r2SCAN+rVV10 run on cubic BaIrP (space group P213, No. 198) finished: volume = 22.6 Å³ per atom
r2SCAN run on orthorhombic ScNiGa2 (space group Cmcm, No. 63) finished: bulk resistivity at room temperature = 19.5 micro-ohm cm
r2SCAN+rVV10 run on K2MnV2O7 (space group P-421m) finished: maximum local magnetic moment = 3.87 μB, volume magnetization μ_0M = 0.00 T, E(lowest non-FM order) − E(FM) = -4 meV per magnetic atom
r2SCAN run on orthorhombic B6C (space group Cmcm, No. 63) finished: B_0 = 222 GPa
r2SCAN run on cubic Fe3Pd (331) (space group Fm-3m, No. 225) finished: work function Φ = 4.32 eV
HSE06 run on monoclinic CsTeO2F (space group Cm, No. 8) finished: calculated direct gap E_g^dir = 3.21 eV, calculated band gap including spin-orbit coupling = 3.21 eV
r2SCAN run on orthorhombic ZrCu6Ga6 (space group Immm, No. 71) finished: spin polarization of the current (negative for minority spin) = 0.00 %, lowest intraband plasma frequency over all polarization directions = 4.85 eV, largest plasma energy ħω_p along any direction = 5.23 eV, electron mean free path–resistivity product λρ_0 = 16.3 10⁻¹⁶ Ω m², resistivity × electron MFP, best axis = 15.1 10⁻¹⁶ Ω m², (ρλ)_max (worst axis) = 17.6 10⁻¹⁶ Ω m²
r2SCAN, Reuss's bound at 300 K run on cubic Sc3HfIr8Al4 (space group Pm-3m, No. 221) finished: bulk modulus (Reuss bound) at 300 K calculated with r²SCAN = 209.8 GPa